Q: What does vdW-DF-cx give for scandium-site hafnium in monoclinic YScIn2N4 [C2/m, monoclinic] (on 1 of 4 sublattice sites) (remark: doubtful: it includes the strain energy of another functional's geometry)?
A: The substitutional energy is 0.32 eV.

Q: What does AM05 give for titanium-site gallium in orthorhombic CaTi2O4 [Cmcm, orthorhombic] (on 1 of 12 sublattice sites) (remark: doubtful: it includes the strain energy of another functional's geometry)?
A: The substitutional energy is 3.18 eV.

Task: estimate the OFR2 result for germanium-site titanium in hexagonal Bi2Ge3O9 [P6_3/m, hexagonal] (on 1 of 6 sublattice sites) (remark: doubtful: it includes the strain energy of another functional's geometry).
Answer: substitutional energy -4.12 eV

Task: estimate the GGA-PBEsol result for Ga substituting for In (next to 4 N) in In3AlN3P [P3m1] (1 in 12).
Answer: substitutional energy -0.80 eV

Q: What does MS0 give for Si substituting for As in BaTaRuAs2 [I-4m2] (1 in 10) (remark: doubtful: it includes the strain energy of another functional's geometry)?
A: The substitutional energy is 0.99 eV.

Q: What does LDA give for Co substituting for Si (site 3 of 4) in GeSi7 [P-4m2] (1 in 28) (remark: doubtful: it includes the strain energy of another functional's geometry)?
A: The substitutional energy is 1.45 eV.

Task: estimate the PET-OMat-S (machine-learned potential) result for magnesium-site lithium in tetragonal MgZrRuRh [P4mm, tetragonal] (on 1 of 8 sublattice sites).
Answer: substitutional energy 0.93 eV

Q: What does PET-OMat-S (machine-learned potential) give for silicon-site aluminum in tetragonal Fe6CoSi [P4/mmm, tetragonal] (on 1 of 4 sublattice sites)?
A: The substitutional energy is 0.34 eV.

Q: What does r²SCAN give for copper-site nickel (site 2 of 2) in monoclinic Cu2SnS3 [Cc, monoclinic] (on 1 of 12 sublattice sites)?
A: The substitutional energy is 0.32 eV.

Task: estimate the r2SCAN+D3(BJ) result for carbon-site phosphorus (site 2 of 2) in orthorhombic C3N [Cmmm, orthorhombic] (on 1 of 24 sublattice sites) (remark: doubtful).
Answer: substitutional energy 3.63 eV

Task: estimate the SevenNet-l3i5 (machine-learned potential) result for ruthenium-site nickel in tetragonal YRuIrB2 [I-4m2, tetragonal] (on 1 of 5 sublattice sites).
Answer: substitutional energy 0.12 eV

Task: estimate the GGA-PBEsol result for Fe substituting for Sn in Zn2SnSiN4 [I-4] (1 in 5).
Answer: substitutional energy 1.50 eV

Task: estimate the GGA-PBEsol result for boron-site platinum in c-BAs (on 1 of 27 sublattice sites) (remark: doubtful).
Answer: substitutional energy 2.22 eV

Task: estimate the GAM result for Mo substituting for Ta in TaS2 [R-3m] (1 in 8) (remark: doubtful: it includes the strain energy of another functional's geometry).
Answer: substitutional energy 1.22 eV

Task: estimate the r2SCAN+SOC result for silicon-site arsenic (site 6 of 8) in rhombohedral Mo2Co2Ni3Si8 [R3m, rhombohedral] (on 1 of 24 sublattice sites) (remark: doubtful: it includes the strain energy of another functional's geometry).
Answer: substitutional energy 0.35 eV

Task: estimate the GGA-PBEsol result for rhodium-site cobalt (next to 2 Rh and 6 Sn) in rhombohedral Rh3Sn4 [R-3m, rhombohedral] (on 1 of 12 sublattice sites).
Answer: substitutional energy 0.95 eV